{"formula": "CCo2La6", "sg": "C2/m, monoclinic", "xc": "r2SCAN+rVV10", "spontaneous magnetization [T]": 0.021, "degree of spin polarisation at the Fermi energy [%]": 6}
{"formula": "Cl5I3Pu3", "sg": "P-62m, hexagonal", "xc": "r2SCAN+U", "spontaneous magnetization [T]": 0.45, "degree of spin polarisation at the Fermi energy [%]": 100}
{"formula": "KO4PaRb", "sg": "I4mm, tetragonal", "xc": "r²SCAN", "spontaneous magnetization [T]": 0.087, "degree of spin polarisation at the Fermi energy [%]": -94}
{"formula": "Fr2LiEuCl6", "sg": "Fm-3m", "xc": "r2SCAN+rVV10", "spontaneous magnetization [T]": 0.24}
{"formula": "Mg4Ni3Pd", "sg": "R-3m", "xc": "r²SCAN", "spontaneous magnetization [T]": 0.071, "degree of spin polarisation at the Fermi energy [%]": 29}
{"formula": "Mn3Pd3Au2", "sg": "Cmmm", "xc": "r²SCAN", "spontaneous magnetization [T]": 0.47, "degree of spin polarisation at the Fermi energy [%]": 35}
{"formula": "B4Ca2Co5", "sg": "Fmmm, orthorhombic", "xc": "r²SCAN", "spontaneous magnetization [T]": 0.015, "degree of spin polarisation at the Fermi energy [%]": -12}
{"formula": "AlFe8Zr3", "sg": "P3m1, trigonal", "xc": "r²SCAN", "spontaneous magnetization [T]": 1.01, "degree of spin polarisation at the Fermi energy [%]": -10}
{"formula": "Ni2Pt8V", "sg": "C2/m, monoclinic", "xc": "r²SCAN", "spontaneous magnetization [T]": 0.14, "degree of spin polarisation at the Fermi energy [%]": -38}
{"formula": "V3Sb(PO4)6", "sg": "P1", "xc": "r²SCAN", "spontaneous magnetization [T]": 0.054}
{"formula": "F8K2Mn3", "sg": "C2/m, monoclinic", "xc": "r2SCAN+U", "spontaneous magnetization [T]": 0.81}
{"formula": "Mg2ZnNpO6", "sg": "R3", "xc": "r²SCAN", "spontaneous magnetization [T]": 0.10}